Calculated properties

## monoclinic Ba3Si2As4 (010) (C2/c), Ba termination above Ba and 2 As
r2SCAN+rVV10 results
occupied surface-state level above the bulk VBM: 0.22 eV
mean of the two principal surface stresses (tension positive): 0.6 N/m

## orthorhombic Na3K2SiP3 (101) (Pnma), Na termination above P
r2SCAN+rVV10 results
occupied surface-state level above the bulk VBM: 0.44 eV
mean of the two principal surface stresses (tension positive): 0.0 N/m

## SrCaCu(PO4)2 (P-1), (01-1) surface, ending in O over O and CuO2
DFT (r2SCAN) results
occupied surface-state level above the bulk VBM: 0.17 eV
offset of the empty surface band minimum below the bulk CBM: 0.66 eV
mean of the two principal surface stresses (tension positive): 1.0 N/m

## orthorhombic BaP10 (010) (Cmc21), BaP termination above 2 P
DFT (r2SCAN) results
occupied surface-state level above the bulk VBM: 0.22 eV
mean of the two principal surface stresses (tension positive): 0.1 N/m

## orthorhombic SiO2 (011) (Ibam), O termination above Si
DFT (r2SCAN) results
occupied surface-state level above the bulk VBM: 2.78 eV
offset of the empty surface band minimum below the bulk CBM: 1.12 eV
mean of the two principal surface stresses (tension positive): 0.3 N/m

## trigonal ScFe2F9 (0001) (P-3m1), a half-occupied layer of F termination above Fe
r2SCAN+U results
occupied surface-state level above the bulk VBM: 1.96 eV
mean of the two principal surface stresses (tension positive): -0.1 N/m

## NASICON-type MnTi4P6O24 (0001), Ti termination above 3 O
r2SCAN+U results
occupied surface-state level above the bulk VBM: 1.24 eV
offset of the empty surface band minimum below the bulk CBM: 0.29 eV
mean of the two principal surface stresses (tension positive): 2.9 N/m

## orthorhombic FeZnF4 (100) (Cmmm), F termination above ZnFeF2
r2SCAN+U results
occupied surface-state level above the bulk VBM: 0.76 eV
offset of the empty surface band minimum below the bulk CBM: 0.14 eV
mean of the two principal surface stresses (tension positive): 0.6 N/m